monoclinic ZrO2, Pb dopant on a Zr site, q = 0; r2SCAN (remark: such values missed their lab check); oxygen 1s initial-state core-level shift (CLS) in binding energy with respect to the pristine crystal, for the one atom with the lower value among 2 inequivalent types 2.1 Å from the center of the defect 0.16 eV; O 1s BE shift vs. defect-free bulk in the initial-state approximation (single atom 2.1 Å from the defect centre, higher-valued of 2 environments at this distance) 0.25 eV; mean O 1s BE shift vs. defect-free bulk in the initial-state approximation (2 atoms 2.2 Å from the defect centre, lower-valued of 2 groups at this distance) 0.07 eV; O 1s BE shift vs. defect-free bulk in the initial-state approximation (single atom 2.2 Å from the defect centre, higher-valued of 2 environments at this distance) 0.31 eV; O 1s initial-state CLS (binding-energy scale, perfect-crystal reference) of one atom at a distance of 2.3 Å from the defect centre 0.13 eV; O 1s initial-state CLS (binding-energy scale, perfect-crystal reference) of one atom at a distance of 2.4 Å from the defect centre -0.08 eV
β-Ga2O3, Cl dopant on an O site, defect charge +1, O site with CN = 3, host d(O–Ga) = 1.84–1.94 Å; r2SCAN (remark: such values missed their lab check); ΔEB(O 1s) relative to the perfect crystal (initial state, mean of 2 atoms 2.8 Å from the defect centre) 0.23 eV; mean O 1s BE shift vs. defect-free bulk in the initial-state approximation (2 atoms 2.9 Å from the defect centre, lower-valued of 2 groups at this distance) 0.38 eV; O 1s BE shift vs. defect-free bulk in the initial-state approximation (single atom 2.9 Å from the defect centre, higher-valued of 2 environments at this distance) 0.64 eV; oxygen 1s initial-state core-level shift (CLS) in binding energy with respect to the pristine crystal, for the one atom with the lower value among 2 inequivalent types 3.0 Å from the center of the defect 0.50 eV; initial-state O 1s core-level binding energy shift relative to the pristine crystal, averaged over 2 atoms at 3.0 Å from the defect center (higher value of 2 inequivalent site types at that distance) 0.56 eV; mean O 1s BE shift vs. defect-free bulk in the initial-state approximation (2 atoms 3.1 Å from the defect centre, lower-valued of 2 groups at this distance) 0.36 eV
ordered Hf0.5Zr0.5O2 in Pc, F dopant on an O site next to a Hf monovacancy, polar orthorhombic phase, alternating Hf/Zr (001) layers, charge state -3, O site coordinated by 2 Hf (2.04–2.13 Å) and 1 Zr (2.17 Å); r2SCAN (remark: such values missed their lab check); initial-state O 1s core-level binding energy shift relative to the pristine crystal for an atom 3.1 Å from the defect center (2nd highest value among 3 inequivalent site types at that distance) -0.41 eV; initial-state O 1s BE shift vs. pristine bulk (one atom at 3.1 Å from the defect center, highest-valued of 3 distinct environments there) -0.31 eV; O 1s initial-state CLS (binding-energy scale, perfect-crystal reference) of one atom at a distance of 3.3 Å from the defect centre -0.37 eV; oxygen 1s initial-state core-level shift (CLS) in binding energy with respect to the pristine crystal, for the one atom with the lower value among 2 inequivalent types 3.4 Å from the center of the defect -1.02 eV; O 1s BE shift vs. defect-free bulk in the initial-state approximation (single atom 3.4 Å from the defect centre, higher-valued of 2 environments at this distance) -0.39 eV; O 1s initial-state CLS (binding-energy scale, perfect-crystal reference) of one atom at a distance of 3.5 Å from the defect centre -0.36 eV
baddeleyite-type HfO2, Al dopant on a Hf site next to a H interstitial defect, q = 0; r2SCAN (remark: such values missed their lab check); O 1s initial-state CLS (binding-energy scale, perfect-crystal reference) of one atom at a distance of 1.3 Å from the defect centre 1.25 eV; O 1s initial-state CLS (binding-energy scale, perfect-crystal reference) of one atom at a distance of 1.6 Å from the defect centre -0.16 eV; oxygen 1s initial-state core-level shift (CLS) in binding energy with respect to the pristine crystal, for the one atom with the lower value among 2 inequivalent types 2.3 Å from the center of the defect -0.27 eV; O 1s BE shift vs. defect-free bulk in the initial-state approximation (single atom 2.3 Å from the defect centre, higher-valued of 2 environments at this distance) -0.20 eV; O 1s initial-state CLS (binding-energy scale, perfect-crystal reference) of one atom at a distance of 2.7 Å from the defect centre -0.26 eV; O 1s initial-state CLS (binding-energy scale, perfect-crystal reference) of one atom at a distance of 2.8 Å from the defect centre -0.67 eV
alpha-Al2O3, C dopant on an Al site next to an O monovacancy, q = +1; r2SCAN (remark: such values missed their lab check); O 1s BE shift vs. defect-free bulk in the initial-state approximation (single atom 3.1 Å from the defect centre, higher-valued of 2 environments at this distance) 0.86 eV; O 1s initial-state CLS (binding-energy scale, perfect-crystal reference) of one atom at a distance of 3.2 Å from the defect centre 0.38 eV; oxygen 1s initial-state core-level shift (CLS) in binding energy with respect to the pristine crystal, for the one atom with the lower value among 2 inequivalent types 3.3 Å from the center of the defect -0.98 eV; O 1s BE shift vs. defect-free bulk in the initial-state approximation (single atom 3.3 Å from the defect centre, higher-valued of 2 environments at this distance) 0.46 eV
tetragonal rutile SnO2, Ta dopant on a Sn site, q = +1; r2SCAN (remark: such values missed their lab check); mean O 1s BE shift vs. defect-free bulk in the initial-state approximation (2 atoms 2.0 Å from the defect centre, lower-valued of 2 groups at this distance) 0.59 eV; initial-state O 1s core-level binding energy shift relative to the pristine crystal, averaged over 4 atoms at 2.0 Å from the defect center (higher value of 2 inequivalent site types at that distance) 0.66 eV; ΔEB(O 1s) relative to the perfect crystal (initial state, mean of 4 atoms 3.6 Å from the defect centre) 0.30 eV
hexagonal La2O3 in P-3m1, H interstitial defect next to a H interstitial defect, defect charge +2, O site with CN = 4, host d(O–La) = 2.37–2.45 Å; r2SCAN (remark: such values missed their lab check); O 1s initial-state CLS (binding-energy scale, perfect-crystal reference) of one atom at a distance of 0.3 Å from the defect centre 0.72 eV; ΔEB(O 1s) relative to the perfect crystal (initial state, mean of 2 atoms 2.6 Å from the defect centre) 1.67 eV; O 1s initial-state CLS (binding-energy scale, perfect-crystal reference) of one atom at a distance of 3.2 Å from the defect centre 0.16 eV; O 1s initial-state CLS (binding-energy scale, perfect-crystal reference) of one atom at a distance of 3.4 Å from the defect centre 0.37 eV; O 1s initial-state CLS (binding-energy scale, perfect-crystal reference) of one atom at a distance of 3.6 Å from the defect centre 0.27 eV; ΔEB(O 1s) relative to the perfect crystal (initial state, mean of 2 atoms 3.7 Å from the defect centre) 0.34 eV
α-quartz SiO2, C dopant on a Si site next to a Li interstitial defect, q = -1; r2SCAN (remark: such values missed their lab check); O 1s initial-state CLS (binding-energy scale, perfect-crystal reference) of one atom at a distance of 3.9 Å from the defect centre -0.29 eV; O 1s initial-state CLS (binding-energy scale, perfect-crystal reference) of one atom at a distance of 4.0 Å from the defect centre -0.38 eV; O 1s initial-state CLS (binding-energy scale, perfect-crystal reference) of one atom at a distance of 4.2 Å from the defect centre -1.20 eV; Si 2p initial-state CLS (binding-energy scale, perfect-crystal reference) of one atom at a distance of 4.2 Å from the defect centre -0.52 eV; O 1s initial-state CLS (binding-energy scale, perfect-crystal reference) of one atom at a distance of 4.4 Å from the defect centre -0.66 eV; O 1s initial-state CLS (binding-energy scale, perfect-crystal reference) of one atom at a distance of 4.6 Å from the defect centre -1.24 eV